With r2SCAN+rVV10, we obtain for (Ta₂O₅)₀.₇₃(Al₂O₃)₀.₂₇ glass (remark: a learned potential made the glass) a constant-volume specific heat (harmonic approximation, 500 K) of 0.398 kJ/(kg K) and a constant-volume specific heat (harmonic approximation, 600 K) of 0.415 kJ/(kg K).
With r2SCAN+rVV10, we obtain for amorphous Ta95Hf5 oxide (remark: a learned potential made the glass) a constant-volume specific heat (harmonic approximation, 100 K) of 0.125 kJ/(kg K), a constant-volume specific heat (harmonic approximation, 150 K) of 0.184 kJ/(kg K), a constant-volume specific heat (harmonic approximation, 200 K) of 0.229 kJ/(kg K), a constant-volume specific heat (harmonic approximation, 250 K) of 0.264 kJ/(kg K), a constant-volume specific heat (harmonic approximation, 300 K) of 0.290 kJ/(kg K) and a constant-volume specific heat (harmonic approximation, 400 K) of 0.325 kJ/(kg K).
With r2SCAN+rVV10, we obtain for amorphous Al38Si31B16Mg15 oxynitride with 30% N (remark: a learned potential made the glass) a constant-volume specific heat (harmonic approximation, 500 K) of 1.03 kJ/(kg K) and a constant-volume specific heat (harmonic approximation, 600 K) of 1.10 kJ/(kg K).
Calculations on amorphous Hf58Al42 oxide with r2SCAN+rVV10 (remark: a learned potential made the glass) yield a constant-volume specific heat (harmonic approximation, 100 K) of 0.128 kJ/(kg K), a constant-volume specific heat (harmonic approximation, 150 K) of 0.201 kJ/(kg K), a constant-volume specific heat (harmonic approximation, 200 K) of 0.262 kJ/(kg K), a constant-volume specific heat (harmonic approximation, 250 K) of 0.310 kJ/(kg K), a constant-volume specific heat (harmonic approximation, 300 K) of 0.347 kJ/(kg K) and a constant-volume specific heat (harmonic approximation, 400 K) of 0.395 kJ/(kg K).